HSE06 gives monoclinic nickel metaborate (NiB$_{2}$O$_{4}$) (C2/c) a volume of 7.7 A^3/atom. r2SCAN predicts that triclinic Na$_{4}$WSe$_{4}$S (P$\bar{1}$) has a volume of 28.6 A^3/atom. r2SCAN+rVV10 predicts that triclinic CuInO(AsO$_{4}$) (P$\bar{1}$) has a volume of 12.1 A^3/atom. r2SCAN predicts that tetragonal TaIr$_{12}$In$_{3}$B$_{2}$ (P$\bar{4}$m2) has a volume of 14.5 A^3/atom. r2SCAN predicts that NaZnBi (P4/nmm) has a volume of 25.9 A^3/atom. r2SCAN predicts that monoclinic GaNbO$_{3}$ (P2$_{1}$/c) has a volume of 13.2 A^3/atom. r2SCAN gives triclinic Sr$_{2}$AgF$_{7}$ (P$\bar{1}$) (spin polarization neglected) a volume of 14.3 A^3/atom. r2SCAN predicts that orthorhombic Zr$_{2}$TiN$_{4}$ (Pnma) (spin polarization neglected) has a volume of 11.2 A^3/atom. r2SCAN+U predicts that orthorhombic ZnFeO$_{2}$ (Pca2$_{1}$) has a volume of 12.1 A^3/atom. r2SCAN+rVV10 predicts that monoclinic Gd$_{2}$SnO$_{4}$ (C2/c) has a volume of 15.7 A^3/atom. r2SCAN predicts that hexagonal MgHf$_{2}$Ta$_{2}$C$_{2}$ (P6$_{3}$/mmc) has a volume of 15.9 A^3/atom. r2SCAN predicts that YAg3PdO4 (C2/c) has a volume of 13.8 A^3/atom. r2SCAN predicts that BaFeTe3 (Pca21) has a volume of 33.1 A^3/atom. r2SCAN+U+rVV10 gives orthorhombic BiCo$_{2}$GaO$_{5}$ (Aem2) a volume of 11.5 A^3/atom. r2SCAN gives tetragonal Ti$_{7}$Mn$_{8}$Sn$_{5}$ (I4/m) a volume of 16.7 A^3/atom. r2SCAN gives orthorhombic TaW$_{2}$N$_{5}$ (Cmcm) a volume of 12.1 A^3/atom.